{"formula": "BH2N(C(CH3)(NCH3))(CH3) adsorbed on Ru(10-15)", "xc": "detailed balance with unit sticking on optB88-vdW//rev-vdW-DF2", "remark": "the same calculation in rev-vdW-DF2 missed its lab check on binding energies", "log₁₀ of the desorption rate coefficient in s⁻¹ at 200 °C": -16.6, "log₁₀ of the desorption rate coefficient in s⁻¹ at 300 °C": -10.1, "log₁₀ of the desorption rate coefficient in s⁻¹ at 400 °C": -5.7}
{"formula": "SiH3Cl adsorbed on Mo(110)", "xc": "detailed balance with unit sticking on RPBE//rev-vdW-DF2", "remark": "the same calculation in rev-vdW-DF2 missed its lab check on binding energies; some starts fell apart, so it may be short-lived", "log₁₀ of the desorption rate coefficient in s⁻¹ at 200 °C": -3.1, "log₁₀ of the desorption rate coefficient in s⁻¹ at 300 °C": 0.3, "log₁₀ of the desorption rate coefficient in s⁻¹ at 400 °C": 2.6}
{"formula": "adsorbed N₂ on Si-terminated tetragonal MoSi₂(112)", "xc": "detailed balance with unit sticking on rev-vdW-DF2", "remark": "this method missed its lab check on binding energies", "log₁₀ of the desorption rate coefficient in s⁻¹ at 200 °C": 12.1, "log₁₀ of the desorption rate coefficient in s⁻¹ at 300 °C": 12.2, "log₁₀ of the desorption rate coefficient in s⁻¹ at 400 °C": 12.2}
{"formula": "Ni/Si-terminated NiSi(111) with adsorbed NiCl₂", "xc": "detailed balance with unit sticking on rev-vdW-DF2", "remark": "this method missed its lab check on binding energies", "log₁₀ of the desorption rate coefficient in s⁻¹ at 200 °C": -26.3, "log₁₀ of the desorption rate coefficient in s⁻¹ at 300 °C": -18.8, "log₁₀ of the desorption rate coefficient in s⁻¹ at 400 °C": -13.5}
{"formula": "Si₂H₆/IrSi(011), Si-terminated, axes b < a < c", "xc": "detailed balance with unit sticking on r2SCAN+rVV10//rev-vdW-DF2", "remark": "the same calculation in rev-vdW-DF2 missed its lab check on binding energies; some starts fell apart, so it may be short-lived", "log₁₀ of the desorption rate coefficient in s⁻¹ at 200 °C": 10.2, "log₁₀ of the desorption rate coefficient in s⁻¹ at 300 °C": 11.1, "log₁₀ of the desorption rate coefficient in s⁻¹ at 400 °C": 11.6}
{"formula": "N(CH₃)₃ adsorbed on the W (110) facet", "xc": "detailed balance with unit sticking on rev-vdW-DF2", "remark": "this method missed its lab check on binding energies", "log₁₀ of the desorption rate coefficient in s⁻¹ at 200 °C": 4.6, "log₁₀ of the desorption rate coefficient in s⁻¹ at 300 °C": 6.7, "log₁₀ of the desorption rate coefficient in s⁻¹ at 400 °C": 8.1}
{"formula": "CH₃CHNH adsorbed on the Rh (111) facet", "xc": "detailed balance with unit sticking on optB88-vdW//rev-vdW-DF2", "remark": "the same calculation in rev-vdW-DF2 missed its lab check on binding energies", "log₁₀ of the desorption rate coefficient in s⁻¹ at 200 °C": 1.7, "log₁₀ of the desorption rate coefficient in s⁻¹ at 300 °C": 4.6, "log₁₀ of the desorption rate coefficient in s⁻¹ at 400 °C": 6.5}
{"formula": "SiCl₂ adsorbate on (021)-oriented C49 TiSi₂ terminated by its Si plane (lattice constants a < c < b)", "xc": "detailed balance with unit sticking on rev-vdW-DF2", "remark": "this method missed its lab check on binding energies", "log₁₀ of the desorption rate coefficient in s⁻¹ at 200 °C": -4.8, "log₁₀ of the desorption rate coefficient in s⁻¹ at 300 °C": -1.1, "log₁₀ of the desorption rate coefficient in s⁻¹ at 400 °C": 1.5}
{"formula": "SiH3N(CH3)2 adsorbed on Si-terminated ZrSi2(021) (axes c < a < b)", "xc": "detailed balance with unit sticking on optB88-vdW//rev-vdW-DF2", "remark": "the same calculation in rev-vdW-DF2 missed its lab check on binding energies", "log₁₀ of the desorption rate coefficient in s⁻¹ at 200 °C": 8.4, "log₁₀ of the desorption rate coefficient in s⁻¹ at 300 °C": 10.2, "log₁₀ of the desorption rate coefficient in s⁻¹ at 400 °C": 11.4}
{"formula": "C₂H₄ adsorbate on an ε-TaN(101̄1) slab with N termination", "xc": "detailed balance with unit sticking on r2SCAN+rVV10//rev-vdW-DF2", "remark": "the same calculation in rev-vdW-DF2 missed its lab check on binding energies", "log₁₀ of the desorption rate coefficient in s⁻¹ at 200 °C": -8.1, "log₁₀ of the desorption rate coefficient in s⁻¹ at 300 °C": -3.8, "log₁₀ of the desorption rate coefficient in s⁻¹ at 400 °C": -0.8}
{"formula": "CF₂CO adsorbed on the Ir (211) facet", "xc": "detailed balance with unit sticking on rev-vdW-DF2", "remark": "this method missed its lab check on binding energies", "log₁₀ of the desorption rate coefficient in s⁻¹ at 200 °C": -16.6, "log₁₀ of the desorption rate coefficient in s⁻¹ at 300 °C": -10.4, "log₁₀ of the desorption rate coefficient in s⁻¹ at 400 °C": -6.0}
{"formula": "CH₂NH adsorbed on the Pt (111) facet", "xc": "detailed balance with unit sticking on r2SCAN+rVV10//rev-vdW-DF2", "remark": "the same calculation in rev-vdW-DF2 missed its lab check on binding energies", "log₁₀ of the desorption rate coefficient in s⁻¹ at 200 °C": -1.3, "log₁₀ of the desorption rate coefficient in s⁻¹ at 300 °C": 2.0, "log₁₀ of the desorption rate coefficient in s⁻¹ at 400 °C": 4.4}
{"formula": "Al/Co-terminated CoAl(110) with adsorbed AlCl", "xc": "detailed balance with unit sticking on RPBE//rev-vdW-DF2", "remark": "the same calculation in rev-vdW-DF2 missed its lab check on binding energies", "log₁₀ of the desorption rate coefficient in s⁻¹ at 200 °C": -11.5, "log₁₀ of the desorption rate coefficient in s⁻¹ at 300 °C": -6.7, "log₁₀ of the desorption rate coefficient in s⁻¹ at 400 °C": -3.4}
{"formula": "CH₄/β-Mo₂N(001) (mixed Mo/N termination)", "xc": "detailed balance with unit sticking on rev-vdW-DF2", "remark": "this method missed its lab check on binding energies", "log₁₀ of the desorption rate coefficient in s⁻¹ at 200 °C": 11.5, "log₁₀ of the desorption rate coefficient in s⁻¹ at 300 °C": 11.8, "log₁₀ of the desorption rate coefficient in s⁻¹ at 400 °C": 11.9}
{"formula": "cyclic CH₂CH₂CH₂CH₂CH₂CH₂ adsorbed on Al-terminated Al₃Ti(110)", "xc": "detailed balance with unit sticking on optB88-vdW//rev-vdW-DF2", "remark": "the same calculation in rev-vdW-DF2 missed its lab check on binding energies", "log₁₀ of the desorption rate coefficient in s⁻¹ at 200 °C": 10.3, "log₁₀ of the desorption rate coefficient in s⁻¹ at 300 °C": 11.0, "log₁₀ of the desorption rate coefficient in s⁻¹ at 400 °C": 11.5}
{"formula": "adsorbed atomic I on Si-terminated Mo₃Si(110)", "xc": "detailed balance with unit sticking on r2SCAN+rVV10//rev-vdW-DF2", "remark": "the same calculation in rev-vdW-DF2 missed its lab check on binding energies", "log₁₀ of the desorption rate coefficient in s⁻¹ at 200 °C": -12.9, "log₁₀ of the desorption rate coefficient in s⁻¹ at 300 °C": -8.3, "log₁₀ of the desorption rate coefficient in s⁻¹ at 400 °C": -5.0}
{"formula": "NiCp(NO) adsorbed on Al/Ni-terminated NiAl(110)", "xc": "detailed balance with unit sticking on rev-vdW-DF2", "remark": "this method missed its lab check on binding energies", "log₁₀ of the desorption rate coefficient in s⁻¹ at 200 °C": -4.4, "log₁₀ of the desorption rate coefficient in s⁻¹ at 300 °C": -0.6, "log₁₀ of the desorption rate coefficient in s⁻¹ at 400 °C": 2.1}
{"formula": "SiCl4 adsorbed on Si-terminated CoSi2(111)", "xc": "detailed balance with unit sticking on r2SCAN+rVV10//rev-vdW-DF2", "remark": "the same calculation in rev-vdW-DF2 missed its lab check on binding energies", "log₁₀ of the desorption rate coefficient in s⁻¹ at 200 °C": 11.8, "log₁₀ of the desorption rate coefficient in s⁻¹ at 300 °C": 12.4, "log₁₀ of the desorption rate coefficient in s⁻¹ at 400 °C": 12.8}
{"formula": "SiCl₄ adsorbate on Mo₅Si₃(110), Si-terminated", "xc": "detailed balance with unit sticking on rev-vdW-DF2", "remark": "this method missed its lab check on binding energies", "log₁₀ of the desorption rate coefficient in s⁻¹ at 200 °C": 12.0, "log₁₀ of the desorption rate coefficient in s⁻¹ at 300 °C": 12.6, "log₁₀ of the desorption rate coefficient in s⁻¹ at 400 °C": 12.9}
{"formula": "AlCl adsorbed on the Co (0001) facet", "xc": "detailed balance with unit sticking on optB88-vdW//rev-vdW-DF2", "remark": "the same calculation in rev-vdW-DF2 missed its lab check on binding energies", "log₁₀ of the desorption rate coefficient in s⁻¹ at 200 °C": -11.7, "log₁₀ of the desorption rate coefficient in s⁻¹ at 300 °C": -7.0, "log₁₀ of the desorption rate coefficient in s⁻¹ at 400 °C": -3.7}
{"formula": "TiCl₄ on Al-terminated γ-TiAl(110)", "xc": "detailed balance with unit sticking on rev-vdW-DF2", "remark": "this method missed its lab check on binding energies", "log₁₀ of the desorption rate coefficient in s⁻¹ at 200 °C": -7.9, "log₁₀ of the desorption rate coefficient in s⁻¹ at 300 °C": -3.6, "log₁₀ of the desorption rate coefficient in s⁻¹ at 400 °C": -0.5}